DFT-PBEsol run on amorphous SiO2 surface with 4.1 OH groups per nm², band of the bend of OH bonded to Si (the higher in wavenumber of 2 such; one mode per cell) at the reacting site after the step O-H* + SiMe3(OMe) → O-SiMe2(OMe)* + CH4, in-plane cell area of 1.5 nm² (remark: not checked against measurements; one small patch, and a learned potential made the glass; the product may have lower forms; rough, from few k-points) finished: per-cell infrared absorption intensity summed over x and y in the surface plane = 240 km/mol
DFT-PBEsol run on bare silicon (001) surface with a 2×1 reconstruction, band of the wag of SiH2 bonded to C and Ge (mixed with the rock of CH3 bonded to Si; Si-C stretch of CH3 bonded to Si; one mode per cell) at the reacting site after the step SiH3CH3(g) → SiH2CH3* + H* (at neighbouring atoms of two dimers in one row (bare Si and bare Ge)), in-plane cell area of 2.4 nm² (remark: not checked against measurements; the product may have lower forms) finished: absolute IR intensity A per cell (E-field perpendicular to the surface) = 7.3 km/mol